Relaxed structures from a DFT study of W on Si's site at the Si core of the basal 30° Shockley partial in SiC (P63mc)

They can include metastable forms and reference structures, such as a clean host or a free molecule. Learned potentials proposed many of the starting structures, and made any amorphous part.

The defect in the dipole's cell (C448Si447W, charge -1, net moment 3 μB), relaxed in r2SCAN:
896
Lattice="19.1785 -20.1684 -0.681 18.2296 20.1684 0.7312 0 0 12.3107" pbc="T T T"
Si 11.869 0.266 0.045
C 24.373 -2.807 0.145
Si 20.807 -2.201 0.124
C 15.393 -0.33 0.085
C 17.274 -17.956 0.198
Si 20.837 -17.332 0.198
C 20.89 -5.355 0.234
Si 19.1 -4.729 0.224
C 19.042 -2.834 0.153
Si 15.488 -2.219 0.191
Si 26.149 -2.159 0.161
C 15.555 -15.432 0.291
C 20.889 -15.442 0.251
Si 19.115 -14.809 0.264
C 19.142 -12.913 0.293
C 24.502 -12.927 0.313
Si 15.586 -12.288 0.329
Si 20.925 -12.29 0.292
C 15.592 -10.403 0.326
C 20.931 -10.399 0.3
Si 17.368 -9.772 0.302
Si 22.712 -9.764 0.319
C 17.36 -7.879 0.282
C 22.702 -7.864 0.309
Si 15.581 -7.261 0.297
Si 20.915 -7.245 0.277
C 15.56 -5.375 0.269
C 26.257 -5.331 0.325
Si 13.78 -4.756 0.31
Si 24.455 -4.699 0.257
C 13.739 -2.862 0.275
Si 10.25 -2.318 0.337
C 13.808 -12.901 0.369
C 10.257 -10.391 0.429
C 26.287 -10.404 0.379
Si 12.037 -9.775 0.378
Si 28.07 -9.765 0.449
C 12.033 -7.892 0.357
Si 10.253 -7.286 0.418
Si 26.274 -7.224 0.374
C 10.249 -5.414 0.421
C 28.064 -7.853 0.474
Si 8.479 -4.785 0.496
Si 29.901 -4.717 0.507
C 8.487 -2.907 0.535
C 29.981 -2.861 0.486
C 31.682 -5.362 0.596
Si 8.668 0.248 0.591
C 3.224 -2.845 0.668
Si 5 -2.221 0.651
Si 31.754 -2.195 0.694
C 5.076 -0.327 0.749
C 31.885 -0.3 0.849
Si 3.328 0.313 0.779
Si 35.424 0.321 0.844
Si 30.143 0.344 0.947
C 3.428 2.203 0.875
Si 7.051 2.788 0.938
C 8.849 2.115 0.988
C 30.211 2.254 1.033
Si 33.741 2.846 0.97
C 7.091 4.685 0.995
Si 5.304 5.338 0.964
Si 7.112 7.861 1.038
Si 28.482 2.959 1.15
Si 10.698 5.298 1.121
Si 32.019 5.376 1.076
C 10.69 7.213 1.122
C 28.491 4.823 1.168
Si 26.712 5.415 1.244
C 26.709 7.296 1.234
Si 12.472 7.855 1.205
Si 28.489 7.902 1.176
C 12.465 9.755 1.215
Si 24.928 10.397 1.229
C 24.93 12.279 1.224
Si 12.476 12.921 1.247
C 24.996 2.251 1.317
C 12.498 4.684 1.257
C 23.182 4.751 1.322
Si 16.078 5.35 1.327
Si 21.406 5.371 1.342
C 16.053 7.246 1.283
C 21.384 7.263 1.309
Si 17.829 7.876 1.304
Si 23.155 7.894 1.285
C 17.819 9.764 1.292
C 23.15 9.775 1.266
Si 14.25 10.39 1.261
Si 19.598 10.398 1.293
C 14.257 12.287 1.282
C 19.606 12.291 1.3
Si 17.829 12.915 1.309
Si 23.16 12.907 1.27
C 17.857 14.804 1.341
C 23.176 14.791 1.301
Si 16.084 15.439 1.341
Si 21.412 15.431 1.338
Si 25.072 0.348 1.433
C 14.34 2.19 1.421
C 19.705 2.215 1.426
Si 12.524 2.787 1.352
Si 17.918 2.837 1.425
Si 23.225 2.862 1.371
C 17.865 4.726 1.357
C 16.141 17.334 1.404
Si 17.927 17.964 1.42
C 23.336 -0.299 1.52
Si 19.805 0.32 1.531
C 18.008 19.859 1.499
C 18.056 -0.321 1.572
Si 14.451 0.299 1.599
C 19.934 -17.958 1.723
Si 18.169 -17.328 1.744
C 16.389 -2.846 1.73
C 21.711 -2.824 1.687
C 26.979 -2.805 1.724
Si 18.145 -2.21 1.682
Si 23.482 -2.186 1.672
C 12.662 -0.351 1.693
C 18.218 -15.438 1.798
Si 16.448 -14.805 1.829
Si 21.793 -14.816 1.799
C 21.819 -12.917 1.829
Si 18.252 -12.29 1.837
Si 23.606 -12.294 1.849
C 18.259 -10.401 1.839
Si 20.038 -9.768 1.836
C 14.693 -7.88 1.846
C 20.028 -7.872 1.819
Si 18.246 -7.253 1.813
C 18.221 -5.365 1.776
C 23.572 -5.337 1.807
Si 16.438 -4.739 1.79
Si 21.774 -4.718 1.767
Si 12.827 -2.234 1.806
C 16.473 -12.911 1.859
Si 12.925 -12.276 1.918
C 12.928 -10.397 1.908
C 23.608 -10.398 1.865
Si 14.702 -9.771 1.868
Si 25.391 -9.761 1.908
C 25.382 -7.853 1.911
Si 12.913 -7.267 1.883
Si 23.593 -7.231 1.852
C 12.893 -5.379 1.866
Si 11.113 -4.758 1.943
Si 27.131 -4.672 1.873
Si 9.365 -9.776 1.976
C 9.362 -7.899 1.962
Si 7.59 -7.277 2.023
Si 28.961 -7.204 2.033
C 7.599 -5.401 2.045
C 28.966 -5.278 2.044
C 11.066 -2.832 1.95
Si 5.84 -4.751 2.106
Si 7.666 -2.259 2.117
Si 32.584 -4.719 2.162
C 5.878 -2.857 2.164
C 32.641 -2.824 2.238
Si 2.351 -2.208 2.218
W 28.956 -2.206 2.165
C 7.828 -0.367 2.195
Si 34.436 -2.201 2.271
C 2.424 -0.314 2.295
Si 0.67 0.32 2.32
Si 6.027 0.288 2.277
C 34.529 -0.305 2.373
Si 32.767 0.331 2.416
Si 27.655 0.533 2.363
C 6.127 2.175 2.445
Si 4.345 2.82 2.43
C 29.325 -0.192 2.538
C 32.851 2.223 2.505
C 4.396 4.713 2.488
Si 9.781 2.728 2.618
Si 31.097 2.866 2.576
C 9.792 4.646 2.624
C 31.13 4.757 2.622
Si 8.001 5.311 2.558
C 8.009 7.222 2.583
C 27.615 2.369 2.714
Si 29.372 5.416 2.699
C 29.378 7.296 2.707
Si 9.793 7.852 2.651
C 9.787 9.756 2.677
Si 11.567 10.398 2.744
Si 25.854 2.915 2.827
C 25.826 4.792 2.8
Si 13.396 5.33 2.798
Si 24.056 5.395 2.845
C 13.376 7.232 2.759
C 18.722 7.255 2.85
C 24.043 7.281 2.822
Si 15.155 7.866 2.81
Si 20.495 7.883 2.846
Si 25.819 7.901 2.779
C 15.145 9.758 2.806
C 20.487 9.769 2.83
C 25.816 9.776 2.76
Si 16.927 10.394 2.829
Si 22.264 10.401 2.81
C 11.567 12.306 2.771
C 16.935 12.29 2.843
C 22.269 12.289 2.812
Si 15.155 12.917 2.831
Si 20.497 12.914 2.84
C 11.607 2.136 2.895
C 22.355 2.229 2.929
Si 15.239 2.825 2.948
C 15.191 4.714 2.866
C 20.527 4.735 2.893
Si 18.746 5.36 2.889
C 15.183 14.807 2.864
C 20.52 14.801 2.871
Si 18.752 15.436 2.89
C 18.801 17.329 2.948
C 26.045 -0.25 2.986
Si 22.445 0.332 3.042
C 17.037 2.206 2.973
Si 20.577 2.846 2.951
C 15.402 -0.334 3.129
C 20.695 -0.312 3.089
Si 17.148 0.311 3.086
C 19.041 -2.834 3.235
Si 20.806 -2.2 3.208
Si 26.19 -2.127 3.241
C 17.275 -17.955 3.275
Si 20.838 -17.333 3.274
C 20.89 -15.442 3.328
Si 19.115 -14.809 3.34
C 15.56 -5.376 3.344
C 20.889 -5.354 3.315
Si 19.1 -4.729 3.304
Si 24.465 -4.691 3.347
C 13.74 -2.867 3.331
C 24.404 -2.791 3.261
Si 15.489 -2.222 3.256
Si 11.791 0.256 3.294
C 15.556 -15.431 3.369
C 13.809 -12.899 3.447
C 19.142 -12.913 3.371
C 24.5 -12.924 3.39
Si 15.586 -12.287 3.405
Si 20.926 -12.29 3.369
C 15.593 -10.402 3.401
C 20.931 -10.399 3.378
Si 17.369 -9.772 3.378
Si 22.712 -9.764 3.397
C 12.033 -7.892 3.434
C 17.36 -7.879 3.358
C 22.701 -7.864 3.388
Si 15.581 -7.261 3.375
Si 20.915 -7.244 3.357
C 26.266 -5.312 3.426
Si 13.781 -4.758 3.383
C 10.257 -10.389 3.507
C 26.288 -10.403 3.458
Si 12.037 -9.775 3.454
Si 28.07 -9.763 3.524
C 28.064 -7.85 3.549
Si 10.253 -7.288 3.486
Si 26.277 -7.214 3.462
C 10.248 -5.416 3.492
Si 8.476 -4.791 3.585
Si 29.915 -4.676 3.645
C 8.475 -2.917 3.646
Si 10.228 -2.316 3.597
C 31.684 -5.353 3.678
C 3.224 -2.845 3.739
Si 5.002 -2.221 3.72
C 30.051 -2.808 3.833
Si 31.79 -2.173 3.813
C 5.086 -0.327 3.792
Si 3.331 0.312 3.836
Si 8.594 0.263 3.84
Si 35.429 0.323 3.923
C 3.43 2.202 3.949
C 31.893 -0.28 3.963
Si 7.037 2.803 4.022
Si 33.743 2.848 4.047
Si 5.3 5.343 4.043
Si 30.143 0.395 4.055
C 8.813 2.139 4.085
C 30.223 2.274 4.138
C 7.083 4.696 4.074
Si 7.112 7.862 4.116
C 10.218 -0.507 4.159
Si 28.478 2.928 4.235
Si 10.7 5.299 4.195
Si 32.021 5.378 4.154
C 10.691 7.213 4.198
C 12.503 4.689 4.328
C 28.488 4.806 4.251
Si 26.714 5.413 4.321
C 26.71 7.295 4.312
Si 12.473 7.855 4.281
Si 28.488 7.905 4.254
C 12.465 9.755 4.292
C 23.151 9.776 4.344
Si 14.25 10.391 4.339
Si 24.928 10.398 4.306
C 24.93 12.281 4.3
Si 12.475 12.928 4.326
Si 23.16 12.908 4.346
C 24.997 2.26 4.391
Si 12.537 2.797 4.424
Si 23.225 2.863 4.446
C 17.864 4.725 4.436
C 23.182 4.753 4.4
Si 16.076 5.349 4.405
Si 21.406 5.372 4.419
C 16.052 7.245 4.361
C 21.384 7.264 4.387
Si 17.829 7.876 4.382
Si 23.155 7.895 4.362
C 17.819 9.764 4.37
Si 19.598 10.398 4.371
C 14.256 12.29 4.36
C 19.606 12.291 4.378
Si 17.83 12.915 4.387
C 17.858 14.804 4.419
C 23.176 14.791 4.374
Si 16.085 15.44 4.42
Si 21.412 15.431 4.413
Si 25.113 0.366 4.493
C 14.357 2.192 4.493
C 19.702 2.215 4.505
Si 17.915 2.835 4.504
C 16.143 17.335 4.484
Si 17.928 17.964 4.498
C 23.357 -0.288 4.585
Si 19.795 0.319 4.611
C 18.011 19.86 4.579
C 12.847 -0.366 4.749
C 18.038 -0.32 4.652
Si 14.536 0.298 4.66
C 19.938 -17.959 4.801
Si 18.17 -17.329 4.822
Si 21.776 -4.716 4.846
C 16.377 -2.842 4.809
C 21.717 -2.82 4.768
Si 18.138 -2.209 4.761
Si 23.487 -2.174 4.757
C 18.219 -15.438 4.876
Si 16.448 -14.805 4.908
Si 21.79 -14.812 4.877
C 16.472 -12.91 4.937
C 21.818 -12.914 4.907
Si 18.252 -12.29 4.915
Si 23.606 -12.294 4.928
C 18.259 -10.401 4.917
C 23.608 -10.398 4.943
Si 14.707 -9.777 4.945
Si 20.037 -9.768 4.914
C 14.704 -7.893 4.923
C 20.026 -7.873 4.897
Si 18.244 -7.253 4.891
Si 23.593 -7.231 4.93
C 12.926 -5.419 4.943
C 18.217 -5.364 4.854
C 23.572 -5.338 4.886
Si 16.433 -4.737 4.868
C 27.21 -2.727 4.864
Si 12.872 -2.261 4.88
Si 12.926 -12.274 4.996
C 12.929 -10.395 4.986
Si 25.392 -9.761 4.987
C 9.365 -7.891 5.041
C 25.383 -7.852 4.991
Si 12.929 -7.287 4.961
Si 11.153 -4.838 5.017
Si 27.191 -4.654 4.961
C 11.166 -3.009 5.019
Si 9.366 -9.772 5.055
Si 7.589 -7.279 5.102
Si 28.964 -7.219 5.108
C 7.591 -5.406 5.126
C 28.973 -5.32 5.127
Si 5.83 -4.756 5.184
Si 32.594 -4.715 5.242
C 5.846 -2.87 5.243
Si 7.603 -2.251 5.199
C 32.682 -2.824 5.333
Si 2.359 -2.208 5.295
Si 29.056 -2.13 5.254
C 7.616 -0.358 5.295
Si 34.457 -2.198 5.361
C 2.443 -0.313 5.372
Si 0.68 0.318 5.397
Si 5.93 0.304 5.369
C 34.546 -0.302 5.455
C 29.182 -0.247 5.547
Si 32.793 0.338 5.491
C 6.103 2.189 5.525
Si 4.335 2.832 5.51
C 32.859 2.229 5.589
C 4.39 4.721 5.566
Si 8.003 5.311 5.635
Si 9.8 2.741 5.686
Si 31.107 2.881 5.661
C 9.798 4.653 5.701
C 31.134 4.766 5.704
C 8.009 7.222 5.66
Si 9.793 7.851 5.728
C 27.594 2.374 5.787
Si 29.375 5.421 5.769
C 13.374 7.23 5.837
C 29.379 7.299 5.782
C 9.787 9.757 5.753
C 25.817 9.779 5.837
Si 11.57 10.396 5.821
C 11.57 12.302 5.848
C 10.245 -0.515 5.899
Si 25.84 2.925 5.901
C 15.189 4.713 5.947
C 25.823 4.797 5.88
Si 13.393 5.327 5.879
Si 24.053 5.398 5.923
C 18.722 7.255 5.927
C 24.043 7.284 5.899
Si 15.154 7.866 5.888
Si 20.495 7.883 5.924
Si 25.819 7.902 5.856
C 15.145 9.758 5.884
C 20.488 9.77 5.908
Si 16.927 10.394 5.907
Si 22.264 10.402 5.888
C 16.935 12.29 5.921
C 22.271 12.291 5.889
Si 15.155 12.917 5.909
Si 20.498 12.915 5.918
C 15.188 14.806 5.943
C 20.522 14.802 5.949
C 25.952 -0.283 6.041
C 11.638 2.155 5.954
C 22.358 2.23 6.006
Si 15.235 2.824 6.029
Si 20.578 2.846 6.028
C 20.528 4.736 5.97
Si 18.747 5.36 5.966
Si 18.754 15.437 5.968
C 18.805 17.331 6.027
Si 22.455 0.335 6.11
C 17.034 2.207 6.055
C 15.392 -0.329 6.24
C 20.702 -0.311 6.162
Si 11.868 0.266 6.201
Si 17.143 0.312 6.184
Si 27.597 0.554 6.15
C 19.042 -2.834 6.311
C 24.428 -2.799 6.326
Si 15.487 -2.219 6.346
Si 20.808 -2.199 6.284
Si 26.213 -2.137 6.328
C 17.277 -17.954 6.356
Si 20.837 -17.332 6.354
C 15.557 -15.43 6.45
C 20.889 -15.442 6.406
Si 19.115 -14.809 6.419
C 19.142 -12.913 6.448
Si 20.926 -12.29 6.447
C 17.359 -7.879 6.437
Si 20.914 -7.245 6.434
C 15.559 -5.375 6.425
C 20.889 -5.355 6.391
Si 19.1 -4.729 6.38
Si 24.47 -4.695 6.42
C 13.738 -2.863 6.43
C 13.809 -12.898 6.526
C 24.502 -12.927 6.468
Si 15.587 -12.287 6.485
C 15.593 -10.402 6.482
C 20.931 -10.399 6.456
C 26.287 -10.405 6.535
Si 12.037 -9.775 6.533
Si 17.368 -9.772 6.457
Si 22.712 -9.764 6.475
C 12.033 -7.892 6.512
C 22.701 -7.864 6.465
Si 15.581 -7.261 6.453
Si 26.282 -7.21 6.537
C 26.278 -5.298 6.497
Si 13.78 -4.756 6.466
Si 10.249 -2.318 6.492
C 10.257 -10.391 6.585
Si 28.07 -9.767 6.602
C 28.064 -7.856 6.626
Si 10.253 -7.286 6.573
C 10.249 -5.414 6.577
Si 8.479 -4.785 6.651
Si 29.896 -4.691 6.699
C 8.487 -2.907 6.69
Si 8.668 0.248 6.747
C 31.676 -5.346 6.753
C 3.225 -2.845 6.823
C 29.95 -2.797 6.788
Si 5.001 -2.221 6.806
Si 31.768 -2.188 6.858
C 5.077 -0.327 6.904
Si 3.328 0.313 6.934
C 31.892 -0.292 7.008
Si 35.432 0.324 7.003
C 3.428 2.203 7.03
Si 30.153 0.351 7.088
C 8.849 2.115 7.143
Si 7.051 2.788 7.093
Si 33.746 2.849 7.129
Si 5.304 5.338 7.119
C 30.21 2.251 7.196
C 7.091 4.685 7.15
Si 32.022 5.38 7.235
Si 7.112 7.86 7.194
Si 28.484 2.97 7.306
C 28.493 4.828 7.325
Si 10.698 5.298 7.276
C 10.691 7.212 7.277
Si 28.489 7.903 7.332
C 12.498 4.684 7.412
Si 26.712 5.418 7.399
C 16.053 7.246 7.438
C 26.709 7.297 7.389
Si 12.473 7.855 7.36
Si 23.155 7.895 7.44
C 12.465 9.754 7.369
C 17.819 9.765 7.448
C 23.151 9.775 7.422
Si 14.249 10.392 7.416
Si 19.598 10.398 7.448
Si 24.928 10.397 7.384
C 14.254 12.292 7.437
C 24.93 12.279 7.379
Si 12.472 12.929 7.402
Si 23.16 12.907 7.426
C 24.998 2.251 7.471
Si 12.524 2.787 7.508
Si 23.224 2.863 7.526
C 17.865 4.726 7.513
C 23.183 4.752 7.478
Si 16.078 5.35 7.482
Si 21.406 5.371 7.498
C 21.385 7.264 7.465
Si 17.829 7.876 7.459
C 19.606 12.291 7.456
Si 17.83 12.915 7.465
C 17.859 14.804 7.498
C 23.177 14.791 7.457
Si 16.088 15.44 7.498
Si 21.413 15.431 7.494
Si 25.075 0.349 7.588
C 14.34 2.19 7.576
C 19.704 2.216 7.581
Si 17.917 2.837 7.58
C 16.153 17.334 7.569
Si 17.934 17.964 7.581
C 18.054 -0.321 7.726
C 23.339 -0.298 7.675
Si 19.803 0.321 7.686
C 18.013 19.86 7.658
C 21.722 -2.823 7.841
Si 18.142 -2.21 7.837
Si 23.497 -2.183 7.832
C 12.662 -0.351 7.848
Si 14.451 0.299 7.754
C 19.936 -17.958 7.88
Si 18.171 -17.328 7.901
C 18.219 -5.365 7.931
Si 16.437 -4.739 7.945
Si 21.777 -4.718 7.921
C 16.386 -2.846 7.884
C 18.219 -15.438 7.954
Si 16.449 -14.804 7.986
Si 21.793 -14.816 7.954
C 16.473 -12.911 8.015
C 21.819 -12.917 7.984
Si 18.253 -12.29 7.992
Si 23.606 -12.295 8.004
C 18.259 -10.401 7.995
C 23.608 -10.399 8.019
Si 14.702 -9.771 8.023
Si 20.037 -9.769 7.991
C 14.693 -7.88 8.001
C 20.026 -7.873 7.974
Si 12.912 -7.266 8.039
Si 18.245 -7.253 7.968
Si 23.594 -7.232 8.007
C 12.893 -5.379 8.021
C 23.575 -5.337 7.961
Si 27.188 -4.654 8.045
C 27.204 -2.722 7.953
Si 12.826 -2.234 7.961
Si 12.925 -12.274 8.074
C 12.927 -10.396 8.064
Si 9.365 -9.776 8.132
Si 25.392 -9.761 8.063
C 9.363 -7.899 8.118
C 25.383 -7.851 8.064
Si 11.113 -4.758 8.099
C 11.066 -2.832 8.105
Si 7.59 -7.277 8.178
Si 28.963 -7.223 8.184
C 7.599 -5.401 8.201
C 28.972 -5.321 8.199
Si 5.84 -4.751 8.261
Si 32.583 -4.718 8.318
C 5.878 -2.857 8.319
Si 7.666 -2.259 8.272
Si 29.055 -2.155 8.304
C 32.643 -2.823 8.395
Si 2.354 -2.208 8.374
Si 34.441 -2.2 8.431
C 7.828 -0.367 8.35
Si 6.027 0.288 8.433
C 2.426 -0.314 8.452
C 34.53 -0.304 8.53
Si 0.673 0.32 8.477
Si 27.635 0.548 8.51
C 29.276 -0.288 8.625
Si 32.769 0.33 8.572
C 6.128 2.175 8.6
Si 4.345 2.82 8.586
C 4.396 4.713 8.643
C 32.852 2.222 8.662
Si 31.097 2.864 8.735
Si 8.001 5.309 8.713
C 8.009 7.22 8.738
Si 9.781 2.728 8.774
C 9.792 4.646 8.779
C 31.13 4.755 8.778
Si 9.793 7.85 8.805
C 9.787 9.754 8.83
C 27.62 2.368 8.868
Si 29.372 5.415 8.857
C 13.376 7.231 8.914
C 29.378 7.296 8.863
Si 25.819 7.9 8.935
C 25.816 9.776 8.916
Si 11.569 10.395 8.899
C 11.569 12.301 8.925
C 11.607 2.136 9.05
Si 25.853 2.915 8.983
C 15.191 4.714 9.021
C 20.527 4.736 9.048
C 25.828 4.79 8.955
Si 13.396 5.33 8.953
Si 18.746 5.36 9.044
Si 24.056 5.394 9.001
C 18.722 7.255 9.005
C 24.044 7.281 8.977
Si 15.155 7.867 8.965
Si 20.495 7.883 9.002
C 15.145 9.759 8.961
C 20.487 9.769 8.985
Si 16.926 10.395 8.984
Si 22.264 10.401 8.966
C 16.934 12.291 8.998
C 22.27 12.289 8.967
Si 15.154 12.918 8.987
Si 20.498 12.914 8.995
C 15.182 14.808 9.02
C 20.521 14.8 9.027
Si 18.754 15.436 9.046
C 26.048 -0.25 9.142
C 17.036 2.206 9.129
C 22.354 2.229 9.083
Si 15.239 2.825 9.104
Si 20.577 2.847 9.106
C 18.807 17.329 9.107
C 20.693 -0.311 9.241
Si 17.148 0.311 9.241
Si 22.443 0.334 9.195
C 15.401 -0.334 9.285
C 17.275 -17.955 9.431
Si 20.839 -17.333 9.43
C 19.038 -2.834 9.387
C 24.435 -2.79 9.401
Si 15.488 -2.222 9.411
Si 20.803 -2.2 9.357
Si 26.229 -2.124 9.419
Si 11.791 0.255 9.449
C 15.556 -15.432 9.525
C 20.89 -15.442 9.484
Si 19.115 -14.809 9.496
C 19.142 -12.913 9.526
C 24.5 -12.925 9.546
Si 20.926 -12.291 9.524
C 20.93 -10.4 9.533
Si 17.368 -9.772 9.534
C 17.36 -7.879 9.513
C 22.7 -7.867 9.541
Si 15.581 -7.261 9.53
Si 20.914 -7.246 9.51
C 15.56 -5.376 9.499
C 20.887 -5.356 9.466
Si 13.781 -4.758 9.538
Si 19.099 -4.729 9.457
Si 24.472 -4.692 9.496
C 13.739 -2.867 9.487
C 13.809 -12.9 9.602
Si 15.586 -12.288 9.56
C 15.592 -10.402 9.556
C 26.286 -10.408 9.611
Si 12.036 -9.775 9.609
Si 22.712 -9.766 9.551
C 12.033 -7.892 9.589
Si 10.253 -7.288 9.642
Si 26.28 -7.215 9.612
C 10.248 -5.416 9.647
C 26.274 -5.306 9.572
C 10.257 -10.39 9.663
Si 28.069 -9.77 9.678
C 28.062 -7.863 9.7
Si 8.477 -4.791 9.74
C 31.672 -5.35 9.831
Si 29.889 -4.698 9.773
C 8.475 -2.917 9.801
C 29.933 -2.805 9.833
Si 10.229 -2.316 9.752
C 3.226 -2.845 9.895
Si 5.003 -2.221 9.876
Si 31.748 -2.189 9.939
C 5.086 -0.327 9.948
Si 3.332 0.312 9.992
Si 8.594 0.263 9.996
C 31.866 -0.294 10.099
Si 35.428 0.322 10.079
C 3.431 2.202 10.105
Si 30.106 0.352 10.178
C 8.814 2.139 10.24
Si 7.037 2.803 10.178
Si 33.743 2.846 10.204
C 7.083 4.695 10.23
Si 5.3 5.342 10.198
C 10.218 -0.507 10.314
C 30.21 2.243 10.276
Si 32.021 5.377 10.31
Si 7.111 7.859 10.27
Si 28.475 2.918 10.397
C 28.487 4.798 10.407
Si 10.7 5.298 10.351
C 10.691 7.212 10.354
Si 12.473 7.854 10.437
Si 28.488 7.904 10.41
C 12.465 9.753 10.447
C 24.996 2.26 10.545
C 12.503 4.689 10.484
Si 26.714 5.41 10.478
C 16.052 7.245 10.516
C 21.385 7.264 10.542
C 26.711 7.292 10.467
Si 17.829 7.876 10.537
Si 23.156 7.894 10.518
C 17.819 9.764 10.525
C 23.151 9.775 10.499
Si 14.249 10.391 10.494
Si 19.598 10.398 10.526
Si 24.928 10.398 10.461
C 14.254 12.291 10.515
C 19.606 12.291 10.534
C 24.931 12.281 10.456
Si 12.471 12.926 10.48
Si 17.83 12.915 10.542
Si 23.16 12.908 10.501
C 23.177 14.791 10.53
C 14.357 2.192 10.648
Si 12.537 2.797 10.579
Si 23.225 2.863 10.601
C 17.864 4.725 10.591
C 23.182 4.753 10.555
Si 16.076 5.348 10.56
Si 21.406 5.372 10.575
C 17.858 14.804 10.575
Si 16.086 15.439 10.575
Si 21.413 15.431 10.569
C 16.146 17.333 10.638
C 23.354 -0.29 10.733
Si 25.109 0.367 10.651
C 19.702 2.215 10.66
Si 17.915 2.835 10.659
Si 17.93 17.964 10.654
C 18.01 19.859 10.735
C 18.037 -0.32 10.807
Si 14.536 0.298 10.816
Si 19.795 0.319 10.765
C 21.709 -2.823 10.908
Si 18.137 -2.209 10.914
Si 23.478 -2.178 10.895
C 12.847 -0.366 10.905
C 19.938 -17.96 10.957
Si 18.17 -17.33 10.978
C 18.219 -15.439 11.031
Si 21.79 -14.812 11.033
Si 18.244 -7.253 11.046
C 18.217 -5.364 11.009
C 23.569 -5.343 11.031
Si 16.433 -4.737 11.023
Si 21.774 -4.718 10.995
C 16.377 -2.842 10.963
C 27.178 -2.739 11.028
Si 12.872 -2.261 11.035
Si 16.448 -14.805 11.063
C 16.472 -12.911 11.092
C 21.817 -12.915 11.062
Si 18.252 -12.29 11.07
Si 23.605 -12.296 11.083
C 12.928 -10.396 11.141
C 18.258 -10.401 11.072
C 23.607 -10.4 11.098
Si 14.707 -9.777 11.101
Si 20.037 -9.769 11.069
Si 25.391 -9.765 11.138
C 14.704 -7.893 11.079
C 20.026 -7.873 11.052
C 25.38 -7.86 11.137
Si 12.929 -7.287 11.116
Si 23.592 -7.235 11.08
C 12.926 -5.419 11.099
Si 27.178 -4.665 11.121
Si 12.925 -12.275 11.15
Si 9.366 -9.772 11.21
C 9.365 -7.891 11.196
Si 11.153 -4.838 11.173
C 11.166 -3.009 11.175
Si 7.589 -7.279 11.257
Si 28.959 -7.231 11.257
C 7.591 -5.406 11.281
C 28.962 -5.339 11.266
Si 5.83 -4.757 11.34
Si 32.587 -4.721 11.393
C 5.846 -2.87 11.399
Si 7.603 -2.251 11.354
Si 29.011 -2.151 11.366
C 32.656 -2.829 11.459
Si 2.359 -2.209 11.451
Si 34.441 -2.201 11.501
C 7.616 -0.358 11.451
C 2.443 -0.313 11.527
Si 5.931 0.304 11.524
C 34.533 -0.305 11.603
Si 0.679 0.318 11.553
Si 32.775 0.328 11.639
C 29.173 -0.27 11.683
C 6.103 2.189 11.68
C 32.853 2.221 11.737
Si 4.335 2.832 11.666
C 4.39 4.72 11.721
Si 9.8 2.741 11.841
Si 31.1 2.866 11.807
Si 8.003 5.311 11.791
C 8.009 7.221 11.816
C 27.592 2.352 11.944
C 9.798 4.653 11.856
C 31.131 4.756 11.852
Si 29.373 5.416 11.925
C 29.379 7.296 11.937
Si 9.793 7.85 11.884
C 9.786 9.755 11.909
C 25.824 4.792 12.035
Si 13.393 5.327 12.035
C 13.374 7.23 11.993
Si 15.154 7.866 12.043
Si 25.819 7.901 12.011
C 15.145 9.758 12.039
C 25.817 9.778 11.993
Si 11.569 10.394 11.976
Si 22.264 10.401 12.043
C 11.568 12.298 12.003
C 22.271 12.291 12.045
C 10.245 -0.515 12.054
C 11.638 2.155 12.109
Si 25.842 2.918 12.058
C 15.189 4.713 12.102
C 20.528 4.735 12.125
Si 18.747 5.36 12.121
Si 24.054 5.396 12.079
C 18.722 7.255 12.082
C 24.043 7.282 12.055
Si 20.495 7.883 12.079
C 20.487 9.77 12.063
Si 16.926 10.394 12.062
C 16.934 12.289 12.076
Si 15.155 12.915 12.064
Si 20.498 12.915 12.073
C 15.184 14.805 12.097
C 20.522 14.802 12.104
Si 18.753 15.437 12.123
C 25.937 -0.289 12.196
C 17.034 2.206 12.211
C 22.358 2.228 12.161
Si 15.236 2.823 12.184
Si 20.579 2.845 12.183
C 18.805 17.331 12.182
C 20.702 -0.312 12.316
Si 17.144 0.311 12.339
Si 22.455 0.332 12.264
Si 27.599 0.519 12.323
